Q: What does r2SCAN+rVV10 give for Ag1 La3 Se7 Sn1 (P63)?
A: The K_0 is 56 GPa.

Q: What does r²SCAN give for O6 Sn2 Ti1 (Cmmm)?
A: The K_0 is 216 GPa.

Task: estimate the r²SCAN result for Bi2 O1 Y4 (I4/mmm).
Answer: K_0 72 GPa

Task: estimate the r²SCAN result for In5 S7 (C2/m).
Answer: K_0 44 GPa

Task: estimate the r²SCAN result for L12 YPd3.
Answer: K_0 138 GPa

Task: estimate the r2SCAN+rVV10 result for Ba2MgBr6 (P21/c).
Answer: K_0 25 GPa

Q: What does r2SCAN+rVV10 give for AgZn2InS4 (I-42m)?
A: The K_0 is 72 GPa.

Q: What does r²SCAN give for Ge3 In1 Sr2 (Pnma)?
A: The K_0 is 45 GPa.

Q: What does PBEsol give for Ag1 In8 (I4/mmm)?
A: The K_0 is 49 GPa.

Q: What does r²SCAN give for Li1 Mg1 O2 Rb1 (C2/m)?
A: The K_0 is 59 GPa.

Task: estimate the r2SCAN+rVV10 result for In16SiAs15 (I-43m).
Answer: K_0 59 GPa

Q: What does r²SCAN give for Cd2Ru3O8 (C2/m)?
A: The K_0 is 147 GPa.